{"compound": "MnRh2Ti", "space_group": "No. 225", "method": "PET-OMat-S (machine-learned potential)", "polycrystalline P-wave velocity [km s⁻¹]": 5.016, "polycrystalline transverse sound velocity [km s⁻¹]": 2.131, "ΘD (elastic) [K]": 294.2}
{"compound": "MnCoNi2", "space_group": "No. 25", "method": "DFT-PBEsol", "distance from nickel to the furthest atom in its first coordination sphere [Å]": 2.490}
{"compound": "WMoN2", "space_group": "P-3m1", "method": "DFT-PBEsol", "density of electronic states g(E) within roughly 0.2 eV on either side of the Fermi level [states/eV per atom]": 0.453, "⟨vF⟩ [10⁵ m/s]": 7.236}
{"compound": "ZrNb2MoN4", "space_group": "Cm", "system": "+3% biaxial strain in the (100) plane", "method": "DFT (r2SCAN)", "density of electronic states g(E) within roughly 0.2 eV on either side of the Fermi level [states/eV per atom]": 0.259, "elastic strain energy [meV/atom]": 29.14, "average in-plane stress (σxx + σyy)/2 (tensile > 0) [GPa]": 13.77}
{"compound": "ScInN2", "space_group": "No. 166", "method": "rev-vdW-DF2", "remark": "doubtful: it includes the strain energy of another functional's geometry", "formation energy from the elements [eV per atom]": -0.96}
{"compound": "LiAg3O2", "space_group": "No. 224", "method": "r2SCAN+rVV10", "density of electronic states g(E) within roughly 0.4 eV on either side of the Fermi level [states/eV per atom]": 0.482}
{"compound": "ReWSe4", "space_group": "No. 187", "method": "PBE+D3(BJ)", "ρ_calc [g/cm^3]": 9.665, "mean nearest-neighbour (NN) spacing [Å]": 2.530, "lattice parameter along the a axis [Å]": 3.279, "cell length c [Å]": 12.66, "mean distance between the rhenium site and the 6 closest atoms [Å]": 2.522}
{"compound": "CuF (cuprous fluoride)", "space_group": "No. 139", "method": "DFT-PBEsol", "total magnetic moment per atom [μB/atom]": 0.04}
{"compound": "Tl2ClI", "system": "2D form, +1.5% biaxial strain in its plane", "method": "PET-OMAD-S (machine-learned potential)", "softest optical mode frequency at q = 0 (negative if unstable) [cm⁻¹]": -39.42}
{"compound": "SnSiO4", "space_group": "No. 4", "method": "MACE-MPA-0 (machine-learned potential)", "volume per atom [Å3/atom]": 18.8}
{"compound": "MoW3S8", "space_group": "No. 44", "method": "DFT (LDA)", "remark": "doubtful", "electron effective mass [m_e]": 0.50}
{"compound": "Cu2ZnSnSe4 (CZTSe)", "space_group": "No. 121", "system": "+1.5% biaxial strain in the (100) plane, other dimensions held", "method": "DFT-PBEsol", "mean nearest-neighbour (NN) spacing [Å]": 2.444, "distance from tin to the closest atom in its first coordination shell [Å]": 2.612, "distance from tin to the furthest atom in its first coordination sphere [Å]": 2.612}
{"compound": "1T-hafnium diselenide", "space_group": "No. 164", "method": "PBE+D3(BJ)", "Hill-averaged shear modulus GH [GPa]": 27.14, "Hill-averaged Young's modulus [GPa]": 65.34, "C11 [GPa]": 120.7, "C12 [GPa]": 23.54, "C13 [GPa]": 8.91}
{"compound": "MoCrO6", "space_group": "Pm", "method": "PBE+D3(BJ)", "remark": "without LO-TO splitting", "top zone-centre optical mode [cm⁻¹]": 1027}
{"compound": "Tl2MnGeTe4", "space_group": "No. 121", "system": "+2.4% biaxial strain in the (001) plane", "method": "DFT-PBEsol", "total magnetic moment per atom [μB/atom]": 0.00}
{"compound": "SrCaPI", "space_group": "No. 123", "method": "PET-MAD-S 1.6 (machine-learned potential)", "formation energy from the elements [eV per atom]": -1.43}